Ti2ZnN in P63/mmc, (10-10) surface, 7.8 Å film by PET-MAD-S 1.6 (machine-learned potential) -> surface energy 2.45 J/m2
La₄Zn₃Ga in R3̄m, (112̄0) slab, 13.1 Å thick by r²SCAN -> mean distance to the nearest neighbour 3.166 Å, shortest distance between two atoms 3.138 Å
ordered Zr₀.₂₅Ti₀.₇₅N in Cmmm, oxygen-for-nitrogen substitution (ON) (next to 5 Ti and 1 Zr), dopant: O, 6.25% by r²SCAN -> density of states within about 0.4 eV of the Fermi level 0.410 states/eV per atom
La₆NiSn₂ in Fm3̄m by SG4 -> density of states within about 0.2 eV of the Fermi level 0.978 states/eV per atom
BaPdAgSb₂ in Cmme, tin-for-antimony substitution (SnSb) (4-fold site), substituted fraction x = 1/12 by r²SCAN -> substitution energy 0.16 eV
Ti₃Rh₂NiGaAl₂ in Amm2, neutral nitrogen at an interstitial site (Nᵢ), 27-atom supercell by r²SCAN -> largest shift of a host atom 0.377 Å
ordered In₀.₅Ga₀.₅F₃ in P3̄1c, neutral antisite gallium on the indium sublattice (GaIn), 48-atom supercell by PBEsol -> calculated widest gap near the Fermi level 4.320 eV, calculated gap between filled and empty levels 4.320 eV
Nb₆WCN₆ in P3m1, tantalum-for-niobium substitution (TaNb) (site 2 of 6), dopant: Ta, 16.7% by r²SCAN -> density of states within about 0.4 eV of the Fermi level 0.129 states/eV per atom
ScCoSn₄ in Fmmm, neutral hydrogen at an interstitial site (Hᵢ), pure-element reservoirs, 24-atom supercell by TPSS (remark: doubtful: it includes the strain energy of another functional's geometry) -> formation energy 0.16 eV
Ir₃Zn in I4/mmm, (100) slab, 3.8 Å thick by HSE06 (remark: doubtful: it includes the strain energy of another functional's geometry) -> surface energy 2.35 J/m2
FeCo₂B, slab model of the (010) surface, ≈10-Å-thick layer by HSEsol -> magnetic moment 1.54 μB/atom
NiCuS₄, chlorine-for-sulfur substitution (ClS) (site 2 of 2) in a sheet, substituted fraction x = 1/24 by HSE06 -> density of states within about 0.4 eV of the Fermi level 0.277 states/eV per atom